Calculated properties

Cu(111) with adsorbed CNH by rev-vdW-DF2 -> d$_{min}$(C–Cu), adsorbate C to surface Cu 2.00 angstrom, C–N bond length in the adsorbate 1.22 angstrom, N–H bond length in the adsorbate 1.02 angstrom